MoP (P63/mmc), +3% uniaxial strain along [1-100] | GGA-PBEsol (remark: doubtful) | Fermi-level density of states 0.464 states/eV per atom